First-principles data

r²SCAN+rVV10 predicts that a shorted capacitor of tetragonal (P4mm) PbZr0.5Ti0.5O3 (001) between Ru(0001) electrodes (11 cation planes thick, ending in PbO, ordered alloy, hcp Ru strained to fit the film, single domain, at the interface that the polarization points toward) (remark: not checked against measurements; an interface reacted) has an areal density of contacts from the film's Pb to the electrode's Ru of 15.7 per nm², a shortest length of contacts from the film's Pb to the electrode's Ru of 2.78 Å and a mean length of contacts from the film's Pb to the electrode's Ru of 3.03 Å.